First-principles data

compound  symmetry  functional  result
NiCO4  P21  r2SCAN+U  ΔEf -1.15 eV/atom
vanadium silver antimonide (V2Ag3Sb4)  P63/mmc  r²SCAN  average Bader charge of V 0.92 e; average Bader charge of Ag -0.13 e; average Bader charge of Sb -0.36 e
iridium indium boride (Ir6In5B2)  P-62m  r²SCAN  shortest Ir–B bond length 2.16 angstrom; shortest Ir–In bond length 2.69 angstrom
La2AuGa7 intermetallic  P-4m2  r²SCAN  average Bader charge of La 1.50 e; average Bader charge of Au -1.13 e; average Bader charge of Ga -0.27 e
rubidium magnesium manganese chloride (RbMgMnCl6)  C2  r2SCAN+U+rVV10  saturation magnetisation μ_0M_s 0.18 T
calcium lanthanum nitride (CaLa3N4)  Pm-3m  r²SCAN  ΔEf -1.29 eV/atom
Ca4PtAg intermetallic  P4/mmm  r²SCAN  average Bader charge of Ca 1.25 e; average Bader charge of Pt -2.74 e; average Bader charge of Ag -2.26 e
lanthanum iridium antimonide (La3Ir3Sb4)  I-43d  r²SCAN  average volume per atom 24.8 A^3/atom
calcium silicide (CaSi2)  P63mc  r²SCAN  average Bader charge of Ca 1.36 e; average Bader charge of Si -0.68 e
strontium zinc silicide (Sr3ZnSi2)  P21/c  r2SCAN shifted to the HSE06 gap  589 nm refractive index along an indicatrix axis inclined at 8° to a 3.44; refractive index along the b axis at 589 nm 3.59; refractive index (589 nm, nearly ⊥ ab plane) 3.69
Hf2Ni6Ga intermetallic  P-3m1  r²SCAN  mean Bader basin volume V_Bader of Hf 13.3 Å3; mean Bader basin volume V_Bader of Ni 13.1 Å3; mean Bader basin volume V_Bader of Ga 12.7 Å3
NiCuZnAl  P4mm  r²SCAN  resistivity × MFP, worst axis 8.22 ×10⁻¹⁶ Ω m²